DFT results

With LAK on r2SCAN geometries, we obtain for an O atom (bonded to 4 In at 2.13 to 2.42 Å) in a-In-Zn-O (cation ratio In:Zn = 2:1) (no defects, quench #8) (remark: such values missed their lab check; a learned potential made the glass) a ¹⁷O quadrupolar coupling constant C_Q of 1.75 MHz.

Calculations on an O atom (of a hydroxyl; neighbours Ga at 1.97 Å (which has 5 O), In at 2.15 Å (6 O), Zn at 2.21 Å (5 O); H at 0.997 Å; 1.0 Å from the defect) at interstitial H (charge +1; as a hydroxyl; nearest metals Zn at 2.5 Å, Ga at 2.6 Å, In at 2.6 Å, Ga at 2.8 Å and Ga at 2.8 Å) in amorphous 1:4:1 indium-gallium-zinc oxide with HSE06 on r2SCAN geometries (remark: such values missed their lab check; a learned potential made the glass; includes a lasting rearrangement of the glass) yield a ¹⁷O quadrupolar coupling constant C_Q of -4.92 MHz and a η$_Q$ of 0.86.

Calculations on an O atom (neighbours In at 2.08 Å (which has 4 O), In at 2.19 Å (5 O), In at 2.22 Å (5 O); 2.12 Å from the defect) at an O vacancy with one H 4.0 Å away (charge -1; as H on metal; the missing O was bonded to 4 In; the metals nearest to the vacant site are In at 1.7 Å, In at 1.9 Å, In at 2.0 Å, Zn at 3.7 Å and Ga at 3.8 Å) in amorphous In-Ga-Zn oxide (In:Ga:Zn = 4:1:1) with LAK on r2SCAN geometries (remark: such values missed their lab check; a learned potential made the glass; metals trap two of the electrons, and in HSE06 such forms are almost never as stable as charge +1) yield a ¹⁷O quadrupolar coupling constant C_Q of 5.50 MHz and a η$_Q$ of 0.15.

Calculations on an O atom (bonded to 1 In and 3 Zn; 3.03 Å from the defect) at interstitial H (charge -1; as H on metal; nearest metals Zn at 1.7 Å, Zn at 1.7 Å, Zn at 2.6 Å, In at 2.6 Å and In at 3.3 Å) in amorphous In-Zn oxide (In:Zn = 1:5) with r²SCAN (remark: such values missed their lab check; a learned potential made the glass; usually not the lowest form at this charge) yield a ¹⁷O quadrupolar coupling constant C_Q of 1.69 MHz and a η$_Q$ of 0.58.

Calculations on an O atom (bonded to 2 In and 2 Zn; 3.07 Å from the defect) at an O vacancy (charge 0; the missing O was bonded to 1 Ga and 3 Zn; nearest metals Ga at 1.6 Å, Zn at 1.7 Å, Zn at 1.9 Å, Zn at 2.4 Å and Zn at 3.4 Å) in amorphous In-Ga-Zn oxide (In:Ga:Zn = 2:1:3) with LAK on r2SCAN geometries (remark: such values missed their lab check; a learned potential made the glass) yield a ¹⁷O quadrupolar coupling constant C_Q of 2.31 MHz.

Calculations on an O atom (bonded to 2 In and 1 Ga; 2.78 Å from the defect) at an O vacancy holding two H (charge +2; as one H on metal and a hydroxyl; the missing O was bonded to 2 In and 1 Ga; nearest metals Ga at 1.8 Å, In at 2.3 Å, In at 2.9 Å, In at 3.7 Å and Ga at 3.7 Å) in a-In-Ga-O (cation ratio In:Ga = 1:1) with HSE06 on r2SCAN geometries (remark: such values missed their lab check; a learned potential made the glass) yield a ¹⁷O quadrupolar coupling constant C_Q of 6.26 MHz.

Calculations on an O atom (bonded to 3 In at 2.07 to 2.12 Å) in a-In-Ga-O (cation ratio In:Ga = 2:1) (no defects, quench #7) with r2SCAN with semicore states (remark: such values missed their lab check; a learned potential made the glass; the sign means little, as η is near 1) yield a ¹⁷O quadrupolar coupling constant C_Q of 3.78 MHz.

With r²SCAN, we obtain for an O atom (bonded to 2 In and 1 Zn; to 2 In and 2 Zn without the defect; 3.86 Å from the defect) at an O vacancy (charge +2; the missing O was bonded to 2 In and 1 Zn; nearest metals In at 2.1 Å, Zn at 2.2 Å, In at 2.3 Å, Zn at 2.6 Å and Zn at 3.2 Å) in a-In-Zn-O (cation ratio In:Zn = 1:2) (remark: such values missed their lab check; a learned potential made the glass) a ¹⁷O quadrupolar coupling constant C_Q of 4.24 MHz and a η$_Q$ of 0.26.

Calculations on an O atom (bonded to 1 Ga and 2 Zn at 1.80 to 1.91 Å) in amorphous 2:3:1 indium-gallium-zinc oxide (no defects, quench #4) with r2SCAN with semicore states (remark: such values missed their lab check; a learned potential made the glass) yield a ¹⁷O quadrupolar coupling constant C_Q of 4.67 MHz.

With LAK on r2SCAN geometries, we obtain for an O atom (bonded to 1 Ga and 2 Zn; 2.66 Å from the defect) at an O vacancy with one H 3.5 Å away (charge -1; as H on metal; the missing O was bonded to 2 Ga and 1 Zn; the metals nearest to the vacant site are Ga at 1.3 Å, Ga at 1.8 Å, Zn at 2.1 Å, Ga at 3.2 Å and Ga at 3.5 Å) in a-Ga-Zn-O (cation ratio Ga:Zn = 2:1) (remark: such values missed their lab check; a learned potential made the glass; metals trap two of the electrons) a ¹⁷O quadrupolar coupling constant C_Q of -5.24 MHz.

Calculations on an O atom (bonded to 3 Ga at 1.82 to 2.00 Å) (the highest in coupling of 3 such) in Ga$_2$O$_3$ (amorphous) (no defects, quench #8) with r2SCAN with semicore states (remark: such values missed their lab check; a learned potential made the glass) yield a ¹⁷O quadrupolar coupling constant C_Q of 5.36 MHz.

Calculations on an O atom (bonded to 1 Ga and 2 Zn; 3.40 Å from the defect) at interstitial H (charge +1; as a hydroxyl; nearest metals Zn at 2.4 Å, Zn at 2.5 Å, Zn at 2.5 Å, Zn at 2.7 Å and In at 3.2 Å) in amorphous 1:1:4 indium-gallium-zinc oxide with HSE06 on r2SCAN geometries (remark: such values missed their lab check; a learned potential made the glass; the sign means little, as η is near 1) yield a ¹⁷O quadrupolar coupling constant C_Q of 5.91 MHz.